Within DFT (r2SCAN), an O atom (bonded to 2 In and 2 Zn; 3.07 Å from the defect) at an O vacancy holding one H (charge -1; as H on metal; the missing O was bonded to 3 In and 1 Zn; nearest metals In at 1.7 Å, In at 2.0 Å, In at 2.3 Å, In at 3.5 Å and In at 3.9 Å) in amorphous multicomponent oxide with In, Ga and Zn cations in a mole ratio of 10:1:1 (remark: such values missed their lab check; a learned potential made the glass; it may ionize in a larger cell; metals trap two of the electrons, and in HSE06 such forms are almost never as stable as charge +1) is found to have a quadrupole coupling C_Q of ¹⁷O of 1.09 MHz and a field-gradient asymmetry η of 0.82.

Within HSE06 on r²SCAN geometries, an O atom (bonded to 1 In and 2 Ga; 2.87 Å from the defect) at an O vacancy holding one H (charge +1; as H on metal; the missing O was bonded to 4 In; nearest metals In at 2.2 Å, In at 2.3 Å, In at 2.5 Å, In at 2.5 Å and Ga at 3.5 Å) in reduced-density amorphous InGaZnO4 (ρ = 5.53 g cm⁻³) (remark: such values missed their lab check; a learned potential made the glass) is found to have a quadrupole coupling C_Q of ¹⁷O of 6.50 MHz.

An O atom (bonded to 2 Ga and 1 Zn at 1.78 to 1.98 Å) in amorphous multicomponent oxide with In, Ga and Zn cations in a mole ratio of 2:2:1 (defect-free quenched configuration #5) was studied in DFT (r2SCAN) (remark: such values missed their lab check; a learned potential made the glass), where its quadrupole coupling C_Q of ¹⁷O equals -4.21 MHz and its field-gradient asymmetry η equals 0.84.

Within HSE06 on r²SCAN geometries, an O atom (bonded to 2 Ga and 1 Zn; 2.69 Å from the defect) at an O vacancy holding one H (charge -1; as H on metal; the missing O was bonded to 2 In, 1 Ga and 1 Zn; nearest metals Ga at 2.1 Å, In at 2.1 Å, Zn at 2.4 Å, In at 2.5 Å and In at 3.6 Å) in amorphous In-Ga-Zn oxide (In:Ga:Zn = 3:2:1) (remark: such values missed their lab check; a learned potential made the glass; metals trap two of the electrons, and in HSE06 such forms are almost never as stable as charge +1; includes a lasting rearrangement of the glass) is found to have a quadrupole coupling C_Q of ¹⁷O of 3.35 MHz.

Within LAK on r²SCAN geometries, an O atom (bonded to 1 In, 1 Ga and 1 Zn; to 1 In, 1 Ga and 2 Zn without the defect; 3.17 Å from the defect) at an O vacancy holding one H (charge +1; as H on metal; the missing O was bonded to 3 In and 1 Zn; nearest metals Zn at 1.8 Å, In at 2.2 Å, In at 2.4 Å, In at 2.6 Å and In at 3.2 Å) in amorphous multicomponent oxide with In, Ga and Zn cations in a mole ratio of 2:1:2 (remark: such values missed their lab check; a learned potential made the glass) is found to have a quadrupole coupling C_Q of ¹⁷O of -3.43 MHz.

Within LAK on r²SCAN geometries, an O atom (bonded to 1 In, 1 Ga and 1 Zn at 1.83 to 2.14 Å) in amorphous multicomponent oxide with In, Ga and Zn cations in a mole ratio of 2:1:1 (defect-free quenched configuration #5) (remark: such values missed their lab check; a learned potential made the glass) is found to have a quadrupole coupling C_Q of ¹⁷O of 6.11 MHz.

Within DFT (r2SCAN), an O atom (bonded to 3 In at 2.08 to 2.12 Å) in In2O3 with an amorphous structure (defect-free quenched configuration #3) (remark: such values missed their lab check; a learned potential made the glass) is found to have a quadrupole coupling C_Q of ¹⁷O of 4.87 MHz and a field-gradient asymmetry η of 0.53.

Within LAK on r²SCAN geometries, an O atom (bonded to 1 Ga and 2 Zn; 3.57 Å from the defect) at an O vacancy holding two H (charge +2; as one H on metal and a hydroxyl; the missing O was bonded to 1 In and 3 Zn; nearest metals Zn at 2.0 Å, Zn at 2.0 Å, In at 2.1 Å, Zn at 2.4 Å and Zn at 3.6 Å) in amorphous multicomponent oxide with In, Ga and Zn cations in a mole ratio of 1:1:2 (remark: such values missed their lab check; a learned potential made the glass) is found to have a quadrupole coupling C_Q of ¹⁷O of 4.58 MHz.

Within DFT (r2SCAN), an O atom (bonded to 2 In and 2 Ga; 3.07 Å from the defect) at interstitial H (charge -1; as H on metal; nearest metals Ga at 1.6 Å, Ga at 2.0 Å, Ga at 2.4 Å, In at 3.1 Å and Ga at 3.2 Å) in amorphous ternary oxide containing indium and gallium in a mole ratio of 1 to 5 (remark: such values missed their lab check; a learned potential made the glass; usually not the lowest form at this charge; the sign means little, as η is near 1) is found to have a quadrupole coupling C_Q of ¹⁷O of -1.66 MHz and a field-gradient asymmetry η of 0.97.

Within HSE06 on r²SCAN geometries, an O atom (bonded to 4 In; 3.71 Å from the defect) at interstitial H (charge +1; as a hydroxyl; nearest metals In at 2.4 Å, In at 2.8 Å, Zn at 2.8 Å, In at 2.8 Å and In at 2.9 Å) in amorphous multicomponent oxide with In, Ga and Zn cations in a mole ratio of 3:1:1 (remark: such values missed their lab check; a learned potential made the glass) is found to have a quadrupole coupling C_Q of ¹⁷O of 3.05 MHz.

Within DFT (r2SCAN), an O atom (bonded to 3 Ga; 3.07 Å from the defect) at an O vacancy (charge +2; the missing O was bonded to 3 Ga; nearest metals Ga at 2.2 Å, Ga at 2.3 Å, Ga at 2.7 Å, Ga at 3.3 Å and Ga at 3.8 Å) in Ga2O3 with an amorphous structure (remark: such values missed their lab check; a learned potential made the glass) is found to have a quadrupole coupling C_Q of ¹⁷O of 6.17 MHz and a field-gradient asymmetry η of 0.61.

Within DFT (r2SCAN), an O atom (bonded to 2 In and 1 Ga; 2.82 Å from the defect) at an O vacancy holding one H (charge +1; as H on metal; the missing O was bonded to 4 In; nearest metals In at 2.0 Å, In at 2.3 Å, In at 2.6 Å, In at 2.6 Å and In at 3.5 Å) in amorphous multicomponent oxide with In, Ga and Zn cations in a mole ratio of 4:1:1 (remark: such values missed their lab check; a learned potential made the glass) is found to have a quadrupole coupling C_Q of ¹⁷O of 4.64 MHz and a field-gradient asymmetry η of 0.70.

Within LAK on r²SCAN geometries, an O atom (bonded to 2 In and 2 Zn; 2.68 Å from the defect) at interstitial H (charge -1; as H on metal; nearest metals In at 2.1 Å, In at 2.2 Å, In at 2.2 Å, In at 2.9 Å and Zn at 2.9 Å) in amorphous multicomponent oxide with In, Ga and Zn cations in a mole ratio of 5:1:6 (remark: such values missed their lab check; a learned potential made the glass; usually not the lowest form at this charge) is found to have a quadrupole coupling C_Q of ¹⁷O of 2.90 MHz.

An O atom (bonded to 2 Ga and 1 Zn; 3.71 Å from the defect) at an O vacancy holding one H (charge -1; as H on metal; the missing O was bonded to 1 In and 2 Ga; nearest metals Ga at 1.8 Å, Ga at 2.0 Å, Ga at 2.8 Å, In at 3.0 Å and Zn at 3.3 Å) in amorphous multicomponent oxide with In, Ga and Zn cations in a mole ratio of 1:3:2 was studied in HSE06 on r²SCAN geometries (remark: such values missed their lab check; a learned potential made the glass; metals trap two of the electrons, and in HSE06 such forms are almost never as stable as charge +1; includes a lasting rearrangement of the glass), where its quadrupole coupling C_Q of ¹⁷O equals 5.34 MHz.

Within DFT (r2SCAN), an O atom (bonded to 1 In and 3 Zn at 1.96 to 2.10 Å) in amorphous ternary oxide containing indium and zinc in a mole ratio of 1 to 3 (defect-free quenched configuration #3) (remark: such values missed their lab check; a learned potential made the glass) is found to have a quadrupole coupling C_Q of ¹⁷O of 1.53 MHz and a field-gradient asymmetry η of 0.34.

Within HSE06 on r²SCAN geometries, an O atom (bonded to 3 Ga at 1.88 to 1.98 Å) in amorphous In-Ga-Zn oxide (In:Ga:Zn = 1:2:1) (defect-free, quenched sample 1) (remark: such values missed their lab check; a learned potential made the glass) is found to have a quadrupole coupling C_Q of ¹⁷O of 5.18 MHz.